[HSE06] InGaZnO4 [P2/m], Ir on Ga's site, Ga and Zn ordered in rows, charge +3, spin 1/2, about Cs symmetry, nucleus: Ga with 4 O at 1.85 to 1.94 Å, 3.24 Å from the atom with the most spin: C_Q(⁶⁹Ga) = 16.7 MHz, EFG asymmetry parameter η = 0.53, spin density integrated over the atom's Voronoi cell = 0.000 electrons